DFT results

formula  space group  system  theory  remark  result
CrBa3N3  P63/m, no. 176  -  r2SCAN  -  Ba c-axis RMS displacement at 298 K 0.098 Å; Ba RMS displacement ⊥ c at 298 K 0.110 Å; Cr c-axis RMS displacement at 298 K 0.086 Å; Cr RMS displacement ⊥ c at 298 K 0.098 Å; N c-axis RMS displacement at 298 K 0.116 Å; N RMS displacement ⊥ c at 298 K 0.115 Å
RuFeO4  I41md, no. 109  600 K  r2SCAN+U  -  phonon thermal conductivity 7.0 W/(m K); lattice thermal conductivity κ_pure of isotopically pure material 7.0 W/(m K); lattice contribution to the thermal conductivity with 100 nm grains 5.2 W/(m K); lattice thermal diffusivity 1.9 mm²/s; CV per unit volume 3.63 MJ/(m³ K); heat-capacity-weighted anharmonic phonon linewidth as a percentage of frequency 4.0
AsSe2  C2/m, no. 12  -  r2SCAN+SOC  The undoped crystal's own electrons and holes change the coefficient by 10 μV/K or more up to 10¹⁹ per cm³ at 900 K, and the second set's often at heavier doping and lower temperature too. Those values hang on the gap, and on giving electrons and holes the same relaxation time. r2SCAN usually makes a gap too narrow. HSE06 gives these bands a gap of 1.06 eV  intrinsic carrier conc. (T = 600 K) 6.7e+16 cm^-3; intrinsic carrier conc. (T = 900 K) 1.5e+18 cm^-3
V2MnAgO7  C2, no. 5  300 K  r2SCAN+U  -  phonon thermal conductivity 1.2 W/(m K); lattice thermal conductivity κ_pure of isotopically pure material 1.2 W/(m K); lattice contribution to the thermal conductivity with 100 nm grains 1.2 W/(m K); lattice thermal diffusivity 0.50 mm²/s; CV per unit volume 2.41 MJ/(m³ K); heat-capacity-weighted anharmonic phonon linewidth as a percentage of frequency 7.6
δ′-Ti2N  -  -  r2SCAN  -  free-carrier plasma frequency 3.1 eV; rms Fermi velocity 0.33 ×10⁶ m/s; ω_log 26 meV; α²F(ω)/ω-weighted RMS phonon energy 37 meV; electron-phonon coupling constant λ times mean square phonon energy 460 meV²; phonon energy at 50% of the integrated e-ph coupling strength λ 26 meV
Ti2CaSrO6  Pmc21, no. 26  -  r2SCAN  signs depend on the cell's orientation  piezoelectric matrix element d15 (strain-charge form) 58.3 pC/N; piezoelectric matrix element d24 (strain-charge form) 103 pC/N; piezoelectric matrix element d31 (strain-charge form) -10.3 pC/N; piezoelectric matrix element d32 (strain-charge form) 12.8 pC/N; piezoelectric matrix element d33 (strain-charge form) 24.6 pC/N
chalcopyrite AlAgSe2  I-42d, no. 122  -  r2SCAN  -  C11 78.3 GPa; C12 51.2 GPa; C13 51.7 GPa; C33 69.2 GPa; C44 21.4 GPa; C66 26.5 GPa
SnBa3S4  Pmm2, no. 25  -  r2SCAN and r2SCAN+rVV10  signs depend on the cell's orientation  lattice contribution to the linear electro-optic coefficient r51 13.8 pm/V; lattice contribution to the linear electro-optic coefficient r13 -3.04 pm/V; lattice contribution to the linear electro-optic coefficient r33 0.88 pm/V; lattice contribution to the linear electro-optic coefficient r23 -1.36 pm/V; lattice contribution to the linear electro-optic coefficient r42 0.42 pm/V
SnBeAsP  Cc, no. 9  600 K  r2SCAN  -  percentage ratio of third-order to harmonic forces under classical thermal sampling 23; percent 4-phonon contribution to τ⁻¹ of heat-carrying phonons 12; percent of lattice heat conduction due to interband phonon tunneling 1
Ba4ZrSe6  R-3c  -  r2SCAN+rVV10  -  highest lattice vibrational frequency 224 1/cm; ωLO,max at Γ 224 1/cm; mean vibrational frequency 112 1/cm; Debye temperature from the first moment of the phonon density of states 216 K; maximum phonon gap width Δω_max 0 1/cm; zero-point vibrational energy (ZPVE) 20.9 meV/atom
CuSi2P3  Cc  -  r2SCAN+SOC  The undoped crystal's own electrons and holes change the coefficient by 10 μV/K or more up to 10¹⁸ per cm³ at 600 K and up to 10¹⁹ at 900 K, and the second set's often at heavier doping and lower temperature too. Those values, of which some even have their sign reversed, hang on the gap, and on giving electrons and holes the same relaxation time. r2SCAN usually makes a gap too narrow. HSE06 gives these bands a gap of 0.98 eV  intrinsic thermopower at 300 K with a scattering rate proportional to the density of states -531 μV/K; intrinsic thermopower at 600 K with a scattering rate proportional to the density of states -279 μV/K; intrinsic thermopower at 900 K with a scattering rate proportional to the density of states -171 μV/K
Ca2PtO4  Pbam  -  r2SCAN  -  cohesive energy Ec including the spin-orbit interaction 5.18 eV atom⁻¹